formula; space group; case; theory; remark; effective mass of electrons [m_0]
ordered Sn0.5Ge2.5N4; No. 82; -; DFT (PBEsol); -; 0.18
ordered Sn0.5Si0.5O2; No. 150; -; DFT (LDA); -; 0.57
Mn2Na6C2AsPO14; No. 6; -; optB86b-vdW; -; 0.57
Al4YN5; No. 71; -; DFT (PBEsol); -; 0.44
MoSeTe; No. 160; -; PBE+D3(BJ); -; 0.53
ordered Sn0.25Si0.5Ge0.25O2; No. 5; -; PW91; -; 0.64
MgGeCS; No. 25; -; PBE+D3; -; 0.38
ordered Li2TiSi0.5Ge0.5O5; No. 115; -; DFT (PBE); -; 2.35
ordered In0.5Ga0.5BN2; No. 6; -; DFT (r2SCAN); -; 0.36
Ga6Te4SeS; Cm; -; DFT (LDA); -; 0.27
KLaC2O6; Pmn21; -; DFT (PBE); -; 1.91
AlInP2; P-4m2; -; WC; -; 0.33
ordered In0.5Ga0.5Se; No. 160; -; DFT (LDA); doubtful: the gap is so narrow that the bands may be inverted; 0.05
Bi3SbSe3Te3; -; two-dimensional (2D) nanosheet; revPBE; -; 0.11
Bi2Sc2S3Te3; Cm; -; r²SCAN+rVV10; -; 0.50
HfGeZrTiO8; No. 3; -; r²SCAN+D3(BJ); doubtful; 1.13
Nb2SeS3Br4; Cm; sheet, 2 layers; PBE+D3(BJ); -; 1.05
BaCaSr2Zr4O12; Imm2; -; BLYP; -; 0.78
Na2Li2InVO6; Cm; -; DFT (PBEsol); doubtful; 4.15
ordered MoS0.75Te1.25; No. 6; -; GLLB-SC; -; 0.61
ordered ZrS0.5Se1.5; No. 8; two-dimensional (2D) nanosheet, 3 layers thick; DFT (LDA); doubtful; 0.38
TiSn2SiO8; No. 71; -; DFT (PBE); -; 1.28
Mg2CaS3O12; No. 176; -; DFT (r2SCAN); -; 0.68
ZrGeO4; No. 65; -; DFT (PBE); -; 0.37